{"formula": "monoclinic HfO2", "sg": "P21/c", "case": "defect pair of a Ti-on-Hf substitution and a S-on-O substitution, charge -1, spin 1/2, on the O site with 3 Hf at a mean 2.08 Å, about C1 symmetry, nucleus: S with 1 Ti at 2.31 Å and 2 Hf at 2.40 to 2.49 Å, part of the defect, 2.31 Å from the atom with the most spin", "xc": "HSE06 hybrid DFT", "remark": "the isotropic part lacks core polarization", "isotropic component of the sulfur-33 hyperfine interaction [MHz]": -7.60, "anisotropic ³³S hyperfine parameter b (A∥ = a + 2b) [MHz]": -0.81}